Simulation summary

MgZn2O3 (space group P3m1) / r2SCAN (remark: without LO-TO splitting) / top optical phonon: 632 cm-1
Sr$_{2}$LuNbO$_{6}$ (space group C2/m) / MACE-MPA-0 (machine-learned potential) (remark: without LO-TO splitting) / top optical phonon: 751 cm-1
Zn$_{6}$S$_{5}$Te (space group R3) / PET-OMat-S (machine-learned potential) (remark: without LO-TO splitting) / top optical phonon: 307 cm-1
Li$_{6}$AsBi (space group P$\bar{6}$m2) / PET-OMat-S+D3(BJ) (machine-learned potential) (remark: without LO-TO splitting) / top optical phonon: 483 cm-1
Hf$_{2}$Pt$_{6}$C (space group Fm$\bar{3}$m) / PBEsol (remark: without LO-TO splitting) / top optical phonon: 462 cm-1
CdInAsTe (space group R3m) / SevenNet-0+D3(BJ) (machine-learned potential) (remark: without LO-TO splitting) / top optical phonon: 193 cm-1
TaPt$_{2}$ (space group Immm) / PBEsol (remark: without LO-TO splitting) / top optical phonon: 173 cm-1
La$_{4}$WAs$_{2}$Te (space group P2/m) / HSE12 (remark: without LO-TO splitting) / top optical phonon: 177 cm-1
C$_{22}$H$_{12}$N$_{2}$O$_{2}$S (space group P$\bar{1}$), 1.5 GPa / r²SCAN+D3(BJ) (remark: without LO-TO splitting) / top optical phonon: 3276 cm-1
Nb$_{3}$Mn$_{5}$Co$_{3}$Al (space group P3m1) / PBEsol (remark: without LO-TO splitting) / top optical phonon: 372 cm-1
Co5CuAl4 (space group P4/mmm) / PET-OMat-S (machine-learned potential) (remark: without LO-TO splitting) / top optical phonon: 396 cm-1
Au$_{2}$SnBi (space group P3m1) / SevenNet-l3i5 (machine-learned potential) (remark: without LO-TO splitting) / top optical phonon: 108 cm-1